First-principles data

Si DB backed by three Si atoms near the Si(001)/HfO2 interface, 0.7 Å into the Si from interface 2, the lower (001) face of Si against HfO2, total charge 0, reaction: Si-F + H2O → Si-OH + HF / r2SCAN+rVV10 (remark: one path at one site in one model; an end point may not be fully relaxed; the path dips below its end; not checked against measurements) / energy of the final state relative to the neutral passivated site alone and H2O in the gas: -0.73 eV